When an O atom (bonded to 2 In, 1 Ga and 1 Zn; 2.97 Å from the defect) at an O vacancy holding two H (charge +2; as one H on metal and a hydroxyl; the missing O was bonded to 2 In and 1 Ga; nearest metals Ga at 1.8 Å, In at 2.3 Å, In at 2.4 Å, Ga at 3.2 Å and In at 3.4 Å) in InGaZnO₄ (amorphous, low density, 5.24 g/cm³) is calculated with LAK on r²SCAN geometries (remark: such values missed their lab check; a learned potential made the glass), the ¹⁷O NMR quadrupolar coupling parameter C_Q is -3.68 MHz.